Simulation summary

Formula & Space group & System & Theory & Remark & Result & measured \\
\hline
orthorhombic Zn$_{3}$Hg$_{2}$S$_{5}$ & Imm2 & - & PET-OMat-S+D3(BJ) (machine-learned potential) & - & formation energy -0.6 eV per atom & - \\
spinel Mg$_{2}$GeO$_{4}$ & - & point defect Cu$_\text{Ge}$, 25% Cu-doped & TASK & - & calculated widest gap near the Fermi level 3.937 eV; calculated gap between filled and empty levels 0.285 eV & Mg2GeO4 (spinel, Fd-3m): optical gap = 5.1 eV (film, spectroscopic ellipsometry) \\
9R-RuBaO$_{3}$ & R$\bar{3}$m & point defect Co$_\text{Ru}$ (site 1 of 2), 11.1% Co-doped & PBEsol & - & density of states within about 0.4 eV of the Fermi level 0.587 states/eV per atom & - \\
orthorhombic Co$_{3}$Ir$_{3}$WNb & Amm2 & point defect Zn$_\text{Co}$ (site 2 of 2), 1 out of 12 & r2SCAN & - & lattice constant a 4.331 Å; lattice constant b 5.436 Å; lattice constant c 9.195 Å; mean distance from the doped site to its 12 nearest neighbours 2.686 Å; change in volume per atom 0.674 % & - \\
trigonal AlIn$_{5}$P$_{5}$Sb & P3m1 & point defect Ge$_\text{P}$ (site 2 of 5), 1 out of 15 & PBEsol & - & substitution energy 1.2 eV & - \\
In2Ga3AsSb4 & R3m & (11-20) surface, 6.6 Å film & PET-MAD-S 1.6 (machine-learned potential) & - & surface energy 0.5 J/m² & - \\
tetragonal In$_{2}$AuSc$_{3}$ & P4/mmm & point defect Ga$_\text{In}$, 1 out of 8 & r2SCAN & - & substitution energy -0.1 eV & - \\
orthorhombic NiIr$_{3}$ & Pmmm & (1 1 0)-oriented surface, film thickness 6.5 Å & LDA & doubtful: it includes the strain energy of another functional's geometry & surface energy 3.2 J/m² & - \\
Hf3Pt2NiAl3 & P31m & neutral Pt vacancy, 27-atom cell, from the pure elements & r²SCAN-L & doubtful: it includes the strain energy of another functional's geometry & formation energy 3.5 eV & - \\
tetragonal In$_{4}$Zr$_{3}$ & P4/mbm & - & PBEsol & - & volume 23 Å³ per atom & - \\
tetragonal ZnYSbO & P4/nmm & point defect V$_\text{Y}^{×}$, 32-atom supercell, referenced to the pure elements & r2SCAN & - & formation energy 5.2 eV & - \\
Au2HgSiSSe3 & Cm & - & HSE06 & - & calculated band gap 1.2 eV & - \\
hexagonal Al$_{3}$Zr$_{5}$N & P6$_{3}$/mcm & point defect S$_\text{N}$, 1 out of 4 & r2SCAN & - & density of states within about 0.4 eV of the Fermi level 0.665 states/eV per atom & - \\
monoclinic AlGa$_{2}$P$_{2}$Sb & Cm & (0 1 0)-oriented surface, film thickness 4.0 Å & TASK & - & electron affinity 3.1 eV & - \\
La6In2N & Fm-3m & (111) surface, 5.8 Å film & r²SCAN+SOC & - & surface energy 0.8 J/m² & - \\
trigonal Mo$_{3}$V$_{8}$Ti & P3m1 & point defect Nb$_\text{V}$ (site 1 of 4), 1 out of 24 & r2SCAN & - & lattice constant a 4.990 Å; lattice constant c 8.012 Å; mean distance from the doped site to its 6 nearest neighbours 2.551 Å; change in volume per atom 1.032 % & - \\
monoclinic AlGa$_{2}$AsSe$_{3}$ & Cm & (0 1 0)-oriented surface, film thickness 7.7 Å & HSE06 & - & mean distance to the nearest neighbour 2.371 Å; distance between the film's outermost nuclei 7.629 Å; shortest distance between two atoms 2.312 Å & - \\
Mo3Rh5 & Amm2 & neutral Rh vacancy (site 2 of 3), 32-atom cell, Rh-rich & SevenNet-l3i5 (machine-learned potential) & - & formation energy 2.0 eV & - \\
trigonal VSiC$_{2}$ & P3m1 & - & HSE12 & - & density of states within about 0.4 eV of the Fermi level 0.171 states/eV per atom & - \\
trigonal Sn$_{2}$HfSe$_{6}$ & P$\bar{3}$1m & two-dimensional structure, layer count 1 & rev-vdW-DF2 & - & calculated band gap 0.3 eV & - \\
hexagonal MoTaSi & P$\bar{6}$2m & (10$\bar{1}$0)-oriented surface, film thickness 17.9 Å & v2-sregTM & - & work function 4.5 eV & - \\
D019 Co$_{3}$Mo & P6$_{3}$/mmc & point defect Hf$_\text{Mo}$, 1 out of 6 & LDA & doubtful: it includes the strain energy of another functional's geometry & substitution energy -1.0 eV & - \\
trigonal Hf$_{6}$C & P$\bar{3}$1m & point defect V$_\text{C}^{×}$, 28-atom simulation cell & r2SCAN & doubtful: the average over energy may be far from the value at the Fermi level itself, and can even change the other way & density of states within about 0.4 eV of the Fermi level 0.677 states/eV per atom & - \\
orthorhombic AlCu$_{4}$Ca$_{2}$Ge$_{3}$ & C222 & point defect Ag$_\text{Cu}$ (site 3 of 3), 1 out of 12 & r2SCAN & - & substitution energy 0.4 eV & - \\